Computed values

[Zr(CO3)(OH)2(H2O)3] in water, pentagonal bipyramidal, singlet, ligand bound by 2 O; ligand, in any protonation state: carbonate by ωB97M-V/SMD//B3LYP-D4 with no outer waters -> Zr–O(ligand) Wiberg bond index 0.48, smallest Wiberg bond order among the Zr–OH bonds 0.82, max. WBI(Zr–OH) 0.90, smallest Zr–O(water) Wiberg bond index (WBI) 0.28, maximum Zr–OH₂ Wiberg bond index 0.31
β-Si3N4(0001) with surface group densities of 6.0 nm⁻² (OH) and 6.0 nm⁻² (NH), reaction C4H12NSi* + H2 → C4H13NSi + H* at a full inhibitor layer of bis(dimethylamino)dimethylsilane (bound by SiMe2(NMe2)2 + H* → SiC4H12N* + C2H7N; 2.0 per nm²), 1.50 nm² cell, gas at 10 Pa by transition-state theory on optB88-vdW//r²SCAN+rVV10 (remark: r2SCAN+rVV10 missed its lab check on layers' densities and losses; the slab has a lower form) -> log10 of the site-normalised net rate (s⁻¹) at 150 °C, parallel reactions not considered -28.3, log10 of the site-normalised net rate (s⁻¹) at 250 °C, parallel reactions not considered -22.3, log10 of the site-normalised net rate (s⁻¹) at 350 °C, parallel reactions not considered -18.3, log10 of the site-normalised net rate (s⁻¹) at 450 °C, parallel reactions not considered -15.4